Compound & Space group & Theory & Remark & Maximum zone-center phonon frequency (no LO-TO splitting) [1/cm] \\
\hline
Bi$_3$RuAl$_2$O$_9$ & #164 & SevenNet-l3i5 (machine-learned potential) & without LO-TO splitting & 807 \\
Ti3Cu2In3 & P-62m & SevenNet-l3i5 (machine-learned potential) & without LO-TO splitting & 201 \\